DFT results

formula & symmetry & method & remark & E$_f$ [eV atom⁻¹] & expt. \\
\hline
rock-salt ZrC & Fm-3m & MS2 & - & -0.96 & formation enthalpy -47.7 kcal/mol, or -1.03 eV/atom (298 K) \\
BaBrHO & P6$_3$mc, no. 186 & PBEsol+D3(BJ) & doubtful: it includes the strain energy of another functional's geometry & -2.19 & - \\
PtAg5 & P-6m2 & PET-MAD-S 1.6 (machine-learned potential) & - & -0.01 & - \\
Cl$_3$FPt$_2$Te$_2$ & P1, no. 1 & r2SCAN+rVV10 & - & -0.75 & - \\
magnesium orthosilicate & P-3m1, no. 164 & r2SCAN+D3(BJ)-ATM & doubtful: it includes the strain energy of another functional's geometry & -3.05 & Mg2SiO4 (forsterite, Pnma): formation enthalpy -2176.9 kJ/mol (298 K) \\
IrTi$_5$ & Cmmm, no. 65 & MACE-MPA-0 (machine-learned potential) & - & -0.36 & - \\
SrNbNiAs2 & I-4m2 & DFT (r2SCAN) & - & -0.79 & - \\
AuCoTa & P6$_3$/mmc, no. 194 & MACE-MPA-0 (machine-learned potential) & - & -0.03 & - \\
Ge$_3$Se$_8$Te & R-3m, no. 166 & hybrid DFT (HSE06) & doubtful: it includes the strain energy of another functional's geometry & -0.06 & - \\
CaIrTi & P4/nmm, no. 129 & hybrid DFT (HSE06) & doubtful: it includes the strain energy of another functional's geometry & -0.62 & - \\
SrLaCu2Sb2 & P-3m1 & DFT (r2SCAN) & - & -0.88 & - \\
Mg$_4$S$_2$SeTe$_2$Zn & Cm, no. 8 & PET-OMat-S (machine-learned potential) & - & -1.02 & - \\
Al$_6$MoNb & C2/m, no. 12 & LAK & doubtful: it includes the strain energy of another functional's geometry & -0.43 & - \\
KLi2SbSeS3 & Cm & DFT-PBEsol & - & -0.86 & - \\
PdTe$_4$Zr & P-3m1, no. 164 & rSCAN & - & -0.67 & - \\
O$_6$TiV$_3$ & R3, no. 146 & hybrid DFT (HSE06) & - & -2.87 & - \\